DFT results

triclinic Sn3Ge3Cl16 [P1, No. 1], uniaxial strain ε = +1.5% along [100] by HSE => electron band mass 1.34 m₀
FeCo2In [P4/mmm] by GGA-PBEsol => magnetization M 1.3 μB/atom
anatase (TiO2), sheared by +3.38% between the [001] and [100] axes by DD-RSH-CAM => calculated minimum direct energy gap 4.954 eV [measured: unstrained TiO2 (anatase, I41/amd): smallest direct gap = 3.5 eV]
double perovskite Ba2GdSbO6 by r2SCAN0 => magnetization M 0.7 μB/atom
GaBN2 [P-6m2] by r2SCAN+rVV10 => electron band mass 0.60 m₀
monoclinic BaSrTl4Se4 [P2/m, No. 10] by r²SCAN => calculated E_g 1.6 eV
orthorhombic AgHgSI [Pmma, No. 51], ε_biax = +0.8% in the (001) plane by HSE => calculated E_g 2.3 eV
rhombohedral VSTe [R-3m, No. 166] by rev-vdW-DF2 => DOS within ~0.2 eV of E_F 0.602 states/eV per atom, spin polarization around the Fermi energy 0.92 %, maximum local spin moment 0.879 Bohr magnetons
MoW3S7Te [P3m1] by r2SCAN+D3(BJ) => a-axis length 3.209 Å, lattice constant c 25.23 Å, crystal density 7.374 g/cm3, mean NN distance 2.433 Å
Ni3Te4 [R-3m], at 15 GPa by GGA-PBEsol => cell volume per atom 17 Å3/atom
tetragonal SrTaO3 [I4/mcm, No. 140], uniaxial strain ε = +0.5% along [110] by GGA-PBEsol => calculated E_g 0.0 eV
Ta8Nb2Pd [C2/m], +0.8% uniaxial strain along [010] by r²SCAN => cell volume per atom 18 Å3/atom